1. orthorhombic KSnBr3 (potassium tin bromide) (Cmcm, no. 63): HLE16 electron effective mass 0.60 mₑ
2. MgTiO3 perovskite (Pnma, no. 62): HSE06 electron effective mass 0.92 mₑ
3. Ga2BP3 (Cm): LDA electron effective mass 0.31 mₑ
4. monoclinic Pb3Hg3SeTe5 (Cm, no. 8): GGA-PBEsol electron effective mass 0.25 mₑ
5. Cs4Mg2Cd2SbAs3 (Fmm2): r²SCAN electron effective mass 0.20 mₑ
6. orthorhombic CuPN2 (Fdd2, no. 43): GGA-PBEsol (remark: doubtful: it relaxed to a cell whose proportions differ from the given one's by over 8%) electron effective mass 0.42 mₑ
7. orthorhombic Na3LiS4 (sodium lithium sulfide) (C222, no. 21): vdW-DF3-opt1 electron effective mass 0.65 mₑ
8. orthorhombic GeO (Imm2, no. 44), nanosheet, 4-layer stack: LDA electron effective mass 0.73 mₑ